Calculated properties

- Ge<sub>2</sub>TeSe (space group R3m, rhombohedral), Bi replacing Te (BiTe) (site 2 of 2), 1 in every 8 substituted: RPBE (remark: doubtful: it includes the strain energy of another functional's geometry) substitution energy 1.17 eV
- indium gallium aluminum nitride (InGaAlN<sub>3</sub>) (space group P3m1, trigonal), Hg replacing In (HgIn) (site 1 of 2), 1 in every 6 substituted: PBE (remark: doubtful: it includes the strain energy of another functional's geometry) substitution energy 2.82 eV
- scandium titanium nitride (ScTiN<sub>2</sub>) (space group R-3m, rhombohedral), neutral Ti on the Sc site (TiSc), 28-atom host supercell: PW91 N(E) within ~0.4 eV of E<sub>F</sub> 0.319 states/eV per atom
- zinc blende AlN, (110) facet, film thickness 15.5 Å: PBE0@PBE theoretical band gap 4.80 eV [lab value: bulk AlN (zincblende, F-43m): band gap = 5.4 eV (indirect)]
- Ni3Zn2Sn2 (space group C2/m): PET-OMat-S (machine-learned potential) (remark: without LO-TO splitting) maximum zone-center phonon frequency (no LO-TO splitting) 239 cm⁻¹
- hafnium tungsten nitride (HfWN<sub>2</sub>) (space group P-6m2, hexagonal): rev-vdW-DF2 N(E) within ~0.4 eV of E<sub>F</sub> 0.192 states/eV per atom
- Zr<sub>2</sub>Hf<sub>2</sub>S<sub>5</sub>Se<sub>3</sub> (space group Cm, monoclinic), atomically thin sheet, number of layers: 2: r²SCAN theoretical band gap 0.86 eV
- HfTiB4 (space group P6/mmm), neutral Ti vacancy, 24-atom cell, from the pure elements: optB86b-vdW (remark: doubtful: it includes the strain energy of another functional's geometry) defect formation energy 5.69 eV
- GeBi<sub>2</sub>S<sub>2</sub>Te<sub>2</sub>, Br replacing S (BrS) (6-fold site) in a sheet, 1 in every 8 substituted: PBE (remark: doubtful) work function φ 4.73 eV
- gallium aluminum nitride (Ga<sub>5</sub>AlN<sub>6</sub>) (space group P31m, trigonal), neutral Ga-site vacancy (VGa) (site 1 of 2), 36-atom host supercell: HSE06@PBE theoretical widest gap in the density of states around E<sub>F</sub> 1.702 eV, theoretical energy separation between the highest filled and lowest empty states 0.526 eV, total spin moment m<sub>s</sub> of the cell 3 μ_B, maximum atom-resolved spin moment 0.240 μ_B
- K2TaNbO6 (space group Fm-3m), neutral K vacancy, 40-atom cell: RPBE (remark: doubtful) total spin moment m<sub>s</sub> of the cell 0.258 μ_B, maximum atom-resolved spin moment 0.011 μ_B
- GeSi<sub>3</sub> (space group C2/m, monoclinic), neutral interstitial Si (Si<sub>i</sub>), 32-atom supercell, Ge-rich conditions: PET-MAD-S 1.6 (machine-learned potential) defect formation energy 4.20 eV
- CsNiCl3-type CdCsBr<sub>3</sub>, (10-10) facet, film thickness 13.2 Å: PBEsol E<sub>vac</sub> − E<sub>VBM</sub> 5.74 eV
- ZrHf<sub>2</sub>Se<sub>4</sub>Te<sub>2</sub> (space group C2/m, monoclinic), Sb replacing Se (SbSe) (next to 2 Hf and 1 Zr), Sb doping level: 8.33%: PBE+D3(BJ) unit-cell edge length a 14.30 angstrom, b lattice parameter 3.766 angstrom, cell parameter along the c axis 9.006 angstrom, avg. dopant–NN distance (3 neighbors) 2.883 angstrom, volume change per atom -0.474 %
- cesium rubidium tin fluoride (CsRbSnF<sub>6</sub>) (space group P3m1, trigonal): PET-MAD-S 1.6+D3(BJ) (machine-learned potential) formation energy -3.05 eV atom⁻¹
- zirconium oxide (ZrO<sub>2</sub>) (space group Ccce, orthorhombic), F replacing O (FO), doped at 1 in 16, biaxially strained by -3.6% in the (110) plane: LDA (remark: doubtful) total spin moment m<sub>s</sub> of the cell 0.000 μ_B, maximum atom-resolved spin moment 0.000 μ_B
- LiSrIn3P4 (space group P-43m), Cd substituting for In, 8.33% Cd: PBEsol unit-cell edge length a 6.150 angstrom, avg. dopant–NN distance (4 neighbors) 2.627 angstrom, volume change per atom 0.038 %
- galena (PbS) (space group Fm-3m, cubic), (001) facet, film thickness 14.8 Å: LAK (remark: doubtful: it includes the strain energy of another functional's geometry) E<sub>surf</sub> 0.23 J m-2
- PbSrPI (space group R3m, rhombohedral), atomically thin sheet, number of layers: 2: rev-vdW-DF2 energy of cleavage 0.60 J m-2
- Y<sub>4</sub>C<sub>4</sub>IBr<sub>3</sub>, atomically thin sheet: PBE formation energy -1.14 eV atom⁻¹
- Ge2Sb4SeTe7 (space group Cm): rVV10 volume per atom 32.1 Å3/atom
- L10 FeNi, (110) facet, film thickness 3.5 Å: LDA N(E) within ~0.2 eV of E<sub>F</sub> 1.076 states/eV per atom, spin polarization ratio near the Fermi energy -58.66 %, maximum atom-resolved spin moment 2.904 μ_B
- NbTa3O8 (space group C2/m): MACE-MPA-0 (machine-learned potential) formation energy -2.72 eV atom⁻¹
- magnesium cadmium zinc oxide (Mg<sub>2</sub>CdZnO<sub>4</sub>) (space group P3m1, trigonal), (11-20) facet, film thickness 6.7 Å: PBEsol+D3 conduction band minimum below the vacuum level 3.88 eV